Task: estimate the transition-state theory on ωB97M-V//r²SCAN+rVV10 result for the reaction Hacac → acac* + H* (by O-H scission, opening one of the surface's Si-O bonds; Hacac = acetylacetone (enol)) on OH-terminated amorphous SiO₂ (4.1 OH nm⁻²) (cell footprint 1.45 nm², gas pressure set to 10 Pa) (remark: r2SCAN+rVV10 missed its lab check on sticking probabilities; one patch of a glass that a learned potential made; the slab has a lower form; with estimated vibrations).
Answer: Arrhenius activation energy of the surface reaction starting from the adsorbed state at 250 °C 1.33 eV, decadic logarithm of the rate coefficient in s⁻¹ for reaction out of the adsorbed state at 250 °C -0.8, base-10 logarithm of the reverse rate coefficient in s⁻¹ at 250 °C 0.5 and log10(forward TOF / s⁻¹) at 250 °C, without the back reaction -4.4